Computed values

Compound; Space group; Case; Functional; Remark; Formation energy [eV atom⁻¹]; experiment
AlPN2; C2/m; two-dimensional structure, 1 layer; MACE-MPA-0 (machine-learned potential); doubtful: it includes the strain energy of another functional's geometry; -0.47; -
intermetallic Li2AgPd; Fm-3m; -; PBE; doubtful: it includes the strain energy of another functional's geometry; -0.33; -
tantalum molybdenum nitride (TaMoN2); P6_3/mmc; -; WC; doubtful: it includes the strain energy of another functional's geometry; -0.92; -
lanthanum bismuth aluminum oxide (La2BiAlO6); R-3; -; PBE; -; -2.70; -
ordered Ta0.75Nb0.25P; C2; -; r²SCAN+rVV10; doubtful: it includes the strain energy of another functional's geometry; -1.05; -
cobalt nickel boride (CoNiB); Fmmm; -; PBEsol; -; -0.32; -
SnGeS2Se2; Pm; two-dimensional structure, 1 layer; PET-MAD-S 1.6 (machine-learned potential); doubtful: it includes the strain energy of another functional's geometry; -0.28; -
TaNbAs3P; Cm; -; LDA; doubtful: it includes the strain energy of another functional's geometry; -0.59; -
lead tin sulfide (Pb2SnS3); P2_1/m; -; r2SCAN; -; -0.60; -
GaAlAsBi; R3m; -; PBE+D4; doubtful: it includes the strain energy of another functional's geometry; -0.02; -
niobium oxide (Nb2O5); Pmmn; -; PBEsol; -; -2.73; Nb2O5 (phase not stated): formation enthalpy -1901 kJ/mol (298 K)
W3MoS6Se2; Cm; two-dimensional structure, 1 layer; MACE-MPA-0+D3(BJ) (machine-learned potential); -; -0.78; -
gallium phosphide (GaP); R-3m; -; PBE; -; -0.30; GaP (F-43m): formation enthalpy -0.52 eV/atom (298 K)
intermetallic In7Bi; P-6m2; -; MACE-MPA-0 (machine-learned potential); -; 0.01; -
ordered Hf0.5Zr0.5Cl4; P-1; -; LDA; doubtful: it includes the strain energy of another functional's geometry; -2.02; -
TaS2; R-3m; sheet, 1 layer; PET-OMat-S (machine-learned potential); doubtful: it includes the strain energy of another functional's geometry; -1.04; -
W2MoS3Se3; Cm; -; PBE+D3(BJ); -; -0.80; -
AlGa2B3N3As3; P-62m; -; PBE+D3(BJ); -; 0.06; -
MgCdZn2Se2S2; Cm; -; PET-OMat-S (machine-learned potential); -; -0.86; -
CsRbBrI; I4/mmm; -; revPBE; -; -1.62; -
RhCo; P63/mmc; -; vdW-DF2; doubtful: it includes the strain energy of another functional's geometry; 0.21; -
intermetallic NiAgIn4; I422; -; PBE; -; -0.03; -
In4GaP3Sb2; R3m; -; TPSS; doubtful: it includes the strain energy of another functional's geometry; -0.07; -
palladium tungsten oxide (PdWO4); Cmmm; two-dimensional structure, 1 layer; LDA; doubtful: it includes the strain energy of another functional's geometry; -1.63; -
ThGeO4; I4_1/amd; -; revTPSS; -; -2.82; -
1T-TiSe2; P-3m1; sheet, 1 layer; PBE+rVV10L; doubtful: it includes the strain energy of another functional's geometry; -1.06; -
sodium tantalum oxide (NaTa2O6); Fd-3m; -; PBE; -; -2.39; -
Ti4PdPt3SnSi3; R3m; -; PET-OMAD-S (machine-learned potential); -; -0.86; -
TaVTeSe7; P1; -; PBEsol; doubtful: it includes the strain energy of another functional's geometry; -0.44; -
titanium vanadium oxide (TiVO4); I-4m2; -; LDA; doubtful: it includes the strain energy of another functional's geometry; -3.08; -
InGa2As3; Imm2; -; LDA; -; -0.27; -
tantalum titanium silicide (TaTi3Si4); Pmmm; -; PBEsol; -; -0.54; -